DFT results

HSE06 hybrid DFT gives diffusion of the F_O-V_O complex in monoclinic zirconia in P21/c, no. 14 (path: the lowest for long-range travel within one plane, charge +1) (remark: not checked against measurements) a migration barrier E_m of 2.65 eV.
RPBE predicts that diffusion of the pair of substitutional S and a vacancy on Si sites along the coincidence interface of tetragonal MoSi2(110) with Ta-terminated WC-type TaN(0001) (matched at 4:9 surface cells, rotated by 0.1°, TaN strained by 2.8% and 2.5%) (remark: the same calculation in r2SCAN missed its lab check; an idealized interface) has a [-111] migration barrier of 2.61 eV, a migration energy in the plane, orthogonal to [-111] of 2.77 eV, a lowest-direction migration energy relative to bulk of 1.56 eV and a migration barrier in the easiest direction minus the bulk's, plus the segregation energy of -0.39 eV.
GGA-PBEsol gives diffusion of the pair of substitutional S and a vacancy on Si sites along the (131) twin boundary in C54 TiSi2 (with a the shortest axis and c the longest) (remark: not checked against measurements) a [10-1] migration barrier of 2.14 eV, a migration energy in the plane, orthogonal to [10-1] of 2.14 eV, a lowest-direction migration energy relative to bulk of 1.15 eV and a migration barrier in the easiest direction minus the bulk's, plus the segregation energy of -0.24 eV.
RPBE on r2SCAN geometries gives vacancy-assisted Y migration in OsAl in Pm-3m, no. 221 (on Os's site, paired with a vacancy of Os) (remark: not checked against measurements; an upper bound; activation energies built on it missed their lab check) a 3D migration barrier of 2.63 eV and a maximum saddle-point energy of the dopant-moving jumps, with the lowest dopant–vacancy pair as zero of 0.93 eV.